Simulation summary

Q: What does DFT-HSE06 give for an arsenic atom occupying a nitrogen lattice site (As<sub>N</sub>) in Ga<sub>2</sub>NP (space group P-4m2) (on 1 of 8 sublattice sites)?
A: The calculated largest energy gap near the Fermi level is 1.407 eV and the calculated HOMO-LUMO gap is 1.407 eV.

Q: What does HLE17 give for an arsenic atom occupying a selenium lattice site (As<sub>Se</sub>) (site 2 of 3) in magnesium cadmium selenide (Mg<sub>2</sub>CdSe<sub>3</sub>) (space group Cc) (on 1 of 18 sublattice sites)?
A: The calculated largest energy gap near the Fermi level is 1.491 eV and the calculated HOMO-LUMO gap is 0.781 eV.

Task: estimate the HSE06+D3(BJ) result for As substituting for S in InHS (space group P-1) (1 in 8).
Answer: calculated largest energy gap near the Fermi level 1.103 eV, calculated HOMO-LUMO gap 0.635 eV, M<sub>tot</sub> per cell 1 μ_B and largest local spin magnetic moment μ<sub>spin</sub> 0.341 μ_B

Task: estimate the DFT-HSE06 result for Zn substituting for Cu in Cu2HgSiS2Te2 (space group C2) (1 in 8).
Answer: calculated largest energy gap near the Fermi level 0.868 eV and calculated HOMO-LUMO gap 0.000 eV

Task: estimate the rSCAN result for MgCdS2 (space group P3m1).
Answer: calculated largest energy gap near the Fermi level 2.295 eV and calculated HOMO-LUMO gap 2.295 eV

Q: What does MN12-SX give for WSeTe (space group Pmmn)?
A: The calculated largest energy gap near the Fermi level is 1.293 eV and the calculated HOMO-LUMO gap is 1.293 eV.

Q: What does DFT-r2SCAN give for a gallium atom occupying a cadmium lattice site (Ga<sub>Cd</sub>) in cesium cadmium chloride (Cs<sub>3</sub>CdCl<sub>5</sub>) (space group I4/mcm) (on 1 of 4 sublattice sites)?
A: The calculated largest energy gap near the Fermi level is 2.514 eV and the calculated HOMO-LUMO gap is 0.763 eV.

Task: estimate the SCAN0 result for a tin atom occupying an antimony lattice site (Sn<sub>Sb</sub>) (8-fold site) in cesium aluminum antimonide (Cs<sub>6</sub>AlSb<sub>3</sub>) (space group P2<sub>1</sub>/m) (on 1 of 12 sublattice sites) (remark: doubtful: the step to a band edge, which was taken from another method's bands, may not hold here).
Answer: calculated largest energy gap near the Fermi level 1.782 eV and calculated HOMO-LUMO gap 1.782 eV

Task: estimate the DFT-HSE06 result for Th<sub>2</sub>NBiO (space group I-4m2).
Answer: calculated largest energy gap near the Fermi level 0.828 eV and calculated HOMO-LUMO gap 0.828 eV

Task: estimate the DFT-PBEsol result for a neutral vanadium-on-silver antisite defect in potassium silver vanadium oxide (KAg<sub>2</sub>VO<sub>4</sub>) (space group I-42m) (supercell of 32 atoms) (remark: doubtful: the moment doesn't fit the electron count, so bands are partly filled on this k-mesh).
Answer: calculated largest energy gap near the Fermi level 0.986 eV and calculated HOMO-LUMO gap 0.000 eV

Q: What does DFT-HSE06 give for a neutral Pb vacancy in Sr2CaPbTe4 (space group P2/m) (32-atom cell)?
A: The calculated largest energy gap near the Fermi level is 2.560 eV, the calculated HOMO-LUMO gap is 0.000 eV, the M<sub>tot</sub> per cell is 2 μ_B and the largest local spin magnetic moment μ<sub>spin</sub> is 0.186 μ_B.

Task: estimate the DFT-r2SCAN result for a lead atom occupying a bismuth lattice site (Pb<sub>Bi</sub>) in bismuth thallium fluoride (BiTlF<sub>6</sub>) (space group R-3) (on 1 of 4 sublattice sites).
Answer: calculated largest energy gap near the Fermi level 1.572 eV and calculated HOMO-LUMO gap 0.350 eV